HfZrSnN (space group P-6m2), neutral N vacancy, 32-atom cell, from the pure elements
functional: SevenNet-l3i5 (machine-learned potential)
E<sub>form</sub>: 3.86 eV

Mg3RuRh2Sn3 (space group P-62m), neutral Mg interstitial, 27-atom cell, from the pure elements
functional: BEEF-vdW
remark: doubtful: it includes the strain energy of another functional's geometry
E<sub>form</sub>: 2.06 eV

monoclinic Be<sub>2</sub>ZnTe<sub>3</sub> (beryllium zinc telluride) (space group Cc), neutral beryllium on the zinc site, 36-atom supercell, referenced to the pure elements
functional: mBEEF
remark: doubtful: it includes the strain energy of another functional's geometry
E<sub>form</sub>: 0.14 eV

BaAg3In4 (space group P4/mmm), neutral In vacancy, 32-atom cell, from the pure elements
functional: DFT-HSE06
remark: doubtful: it includes the strain energy of another functional's geometry
E<sub>form</sub>: 1.05 eV

Hf6TiC5N2 (space group Cm), neutral N vacancy (next to 6 Hf), 42-atom cell, from the pure elements
functional: DFT-r2SCAN
remark: doubtful
E<sub>form</sub>: 3.60 eV

tetragonal YScNb<sub>2</sub>Ge<sub>2</sub> (yttrium scandium niobium germanide) (space group P4mm), neutral hydrogen interstitial, 24-atom supercell, referenced to the pure elements
functional: DFT-r2SCAN
E<sub>form</sub>: -0.82 eV

ScAg8Zn4 (space group C2/m), neutral Zn-on-Ag antisite (14-fold site), 26-atom cell, from the pure elements
functional: WC
remark: doubtful: it includes the strain energy of another functional's geometry
E<sub>form</sub>: 0.08 eV

orthorhombic ordered Co<sub>2</sub>Si<sub>0.5</sub>Ge<sub>0.5</sub> (space group Pmc2<sub>1</sub>), neutral cobalt on the silicon site, 24-atom supercell, referenced to the pure elements
functional: MACE-MPA-0 (machine-learned potential)
E<sub>form</sub>: 2.04 eV

tetragonal TaMo<sub>4</sub> intermetallic (space group I4/mmm), neutral oxygen interstitial, supercell size: 25 atoms, chemical potential limit: Ta-rich
functional: DFT-r2SCAN
E<sub>form</sub>: -0.71 eV

monoclinic ordered SrZr<sub>0.5</sub>Ti<sub>0.5</sub>O<sub>3</sub> (space group C2/m), neutral titanium on the zirconium site, 40-atom supercell, referenced to the pure elements
functional: SevenNet-l3i5 (machine-learned potential)
E<sub>form</sub>: 0.64 eV

Be2SeTe (space group P-4m2), neutral Be interstitial, 32-atom cell, from the pure elements
functional: DFT-HSE06
remark: doubtful: it includes the strain energy of another functional's geometry
E<sub>form</sub>: 4.52 eV

rhombohedral Mg<sub>4</sub>YCu<sub>2</sub> intermetallic (space group R-3m), neutral yttrium on the magnesium site (4-fold site), 28-atom supercell, referenced to the pure elements
functional: DFT-PBEsol
E<sub>form</sub>: 0.53 eV

BaLaBi (space group I4/mmm), neutral La vacancy, 30-atom cell, from the pure elements
functional: r²SCAN+SOC
remark: doubtful: it includes the strain energy of another functional's geometry
E<sub>form</sub>: 0.66 eV

tetragonal MgIr<sub>3</sub> intermetallic (space group I4/mmm), neutral hydrogen interstitial, supercell size: 32 atoms, chemical potential limit: Ir-rich
functional: DFT-r2SCAN
E<sub>form</sub>: 0.41 eV

orthorhombic NiPS (space group Pca2<sub>1</sub>), neutral sulfur on the phosphorus site, 24-atom supercell, referenced to the pure elements
functional: BLYP
remark: doubtful: it includes the strain energy of another functional's geometry
E<sub>form</sub>: 0.53 eV

tetragonal ordered In<sub>0.4</sub>Al<sub>0.6</sub>P<sub>0.2</sub>As<sub>0.8</sub> (space group I-4m2), neutral indium on the aluminum site (next to 4 As), 30-atom supercell, referenced to the pure elements
functional: DFT (LDA)
remark: doubtful: it includes the strain energy of another functional's geometry
E<sub>form</sub>: 0.52 eV

cubic NaLi<sub>2</sub>Sb (sodium lithium antimonide) (space group Fm-3m), neutral missing antimony atom, 32-atom supercell, referenced to the pure elements
functional: PBEsol+D3(BJ)
remark: doubtful: it includes the strain energy of another functional's geometry
E<sub>form</sub>: 4.25 eV

monoclinic Ba<sub>2</sub>MgAl<sub>2</sub>As<sub>4</sub> (barium magnesium aluminum arsenide) (space group C2/m), neutral oxygen interstitial, 36-atom supercell, referenced to the pure elements
functional: DFT (LDA)
remark: doubtful: it includes the strain energy of another functional's geometry
E<sub>form</sub>: -3.18 eV

hexagonal Y<sub>10</sub>Sn<sub>3</sub>As<sub>3</sub> (yttrium tin arsenide) (space group P-62m), neutral hydrogen interstitial, 32-atom supercell, referenced to the pure elements
functional: r²SCAN+D3(BJ)
E<sub>form</sub>: -0.78 eV

RbK2H2F (space group I4/mmm), neutral H vacancy, 30-atom cell, from the pure elements
functional: DFT-r2SCAN
E<sub>form</sub>: 1.14 eV

orthorhombic CsMg<sub>3</sub>CdAs<sub>3</sub> (cesium magnesium cadmium arsenide) (space group Pmm2), neutral missing cesium atom, 32-atom supercell, referenced to the pure elements
functional: PET-MAD-S 1.6 (machine-learned potential)
E<sub>form</sub>: 3.05 eV

monoclinic Sr<sub>3</sub>Mg<sub>2</sub>In<sub>9</sub> intermetallic (space group C2/m), neutral boron interstitial, 28-atom supercell, referenced to the pure elements
functional: DFT-PBEsol
E<sub>form</sub>: 1.94 eV

tetragonal BiOBr (space group P4/nmm), neutral Br vacancy, 24-atom cell, from the pure elements
functional: rev-vdW-DF2
E<sub>form</sub>: 3.19 eV

monoclinic CsLiHgSe<sub>2</sub> (cesium lithium mercury selenide) (space group C2/m), neutral missing selenium atom, 30-atom supercell, referenced to the pure elements
functional: DFT-HSE06
remark: doubtful: it includes the strain energy of another functional's geometry
E<sub>form</sub>: 1.54 eV

monoclinic ScCoTiSi<sub>2</sub> (scandium cobalt titanium silicide) (space group C2/m), neutral missing silicon atom (3-fold site), 30-atom supercell, referenced to the pure elements
functional: DFT-PBEsol
E<sub>form</sub>: 3.54 eV

Al7As5Sb2 (space group R3m), neutral Al vacancy (site 6 of 7), 42-atom cell, from the pure elements
functional: vdW-DF2
remark: doubtful: it includes the strain energy of another functional's geometry
E<sub>form</sub>: 0.91 eV

tetragonal ordered Zr<sub>2</sub>Ga<sub>0.5</sub>Al<sub>0.5</sub> (space group P4/mcc), neutral missing aluminum atom, 24-atom supercell, referenced to the pure elements
functional: DFT-PBEsol
E<sub>form</sub>: 2.34 eV

trigonal ordered Cd<sub>0.75</sub>Hg<sub>0.25</sub>Se<sub>0.75</sub>Te<sub>0.25</sub> (space group P3m1), neutral missing cadmium atom (site 2 of 3), 32-atom supercell, referenced to the pure elements
functional: SOGGA
remark: doubtful: it includes the strain energy of another functional's geometry
E<sub>form</sub>: 2.76 eV

orthorhombic HfTa<sub>2</sub>NbC<sub>4</sub> (hafnium tantalum niobium carbide) (space group Pmm2), neutral missing tantalum atom (site 1 of 2), 32-atom supercell, referenced to the pure elements
functional: PET-MAD-S 1.6 (machine-learned potential)
E<sub>form</sub>: 5.29 eV

Ti3PtSe6 (space group R-3), neutral Ti vacancy (site 2 of 2), 30-atom cell, from the pure elements
functional: rev-vdW-DF2
remark: doubtful: it includes the strain energy of another functional's geometry
E<sub>form</sub>: 3.51 eV

tetragonal TiRh<sub>2</sub>Si (titanium rhodium silicide) (space group I4/mmm), neutral rhodium on the titanium site, 32-atom supercell, referenced to the pure elements
functional: DFT-PBEsol
E<sub>form</sub>: 1.55 eV

rhombohedral ordered Ge<sub>0.75</sub>Si<sub>0.25</sub> (space group R-3), neutral native germanium interstitial, supercell size: 64 atoms, chemical potential limit: Si-rich
functional: DFT-r2SCAN
remark: doubtful: the cell, or its vacuum, may be too small for this result
E<sub>form</sub>: 3.44 eV